crystal  space group  measured  method  remark  result
HfO2  P42/nmc  HfO2 (phase not stated): smallest direct gap 5.9 eV  r²SCAN  -  computed direct band gap 5.34 eV
monoclinic InAl3N4  Cm, No. 8  -  r2SCANh  -  computed direct band gap 3.50 eV; computed energy gap including spin-orbit interaction 3.50 eV; density 4.53 g/cm³; ΔE vs. competing phases 86 meV per atom
triclinic Li4TeO5  P-1, No. 2  -  r2SCANh  -  computed direct band gap 5.02 eV; computed energy gap including spin-orbit interaction 4.84 eV; density 4.33 g/cm³; ΔE vs. competing phases -45 meV per atom
cubic CoScTe  F-43m, No. 216  -  HSE  -  computed direct band gap 1.71 eV; computed energy gap including spin-orbit interaction 1.25 eV
monoclinic BaErAgS3  C2/m, No. 12  -  r2SCANh  4f levels left out  computed direct band gap 1.88 eV; computed energy gap including spin-orbit interaction 1.83 eV
ZnAlON  P3m1  -  r2SCAN+rVV10  -  computed direct band gap 2.83 eV
trigonal Bi2Sn2Te5  P-3m1, No. 164  -  HSE  -  computed direct band gap 0.70 eV
cubic Sc3MoN4  I-43m, No. 217  -  HSE  -  computed direct band gap 1.64 eV; density 5.53 g/cm³; ΔE vs. competing phases -35 meV per atom
cubic PtSnS  P2_13, No. 198  -  HSE  -  computed direct band gap 1.47 eV; computed energy gap including spin-orbit interaction 1.11 eV
rhombohedral Sc3GaS6  R3, No. 146  -  HSE  -  computed direct band gap 2.62 eV
Y7ScO12  C2/c  -  HSE  -  computed direct band gap 5.54 eV; computed energy gap including spin-orbit interaction 5.54 eV
BaCa2Si3O9  P-1  -  HSE  -  computed direct band gap 6.58 eV